Formula  Symmetry  Functional  Remark  Result
FrCsAgAlCl₆  F4̄3m, cubic  DFT-PBEsol  -  Voigt–Reuss–Hill shear modulus 11.74 GPa; Young's modulus (Voigt–Reuss–Hill average) 31.52 GPa; second-order elastic constant C11 44.67 GPa; second-order elastic constant C12 27.79 GPa; second-order elastic constant C44 14.64 GPa
In₃Al₄As₇  R3m, rhombohedral  DFT-PBEsol  without LO-TO splitting  maximum zone-center phonon frequency (no LO-TO splitting) 371 1/cm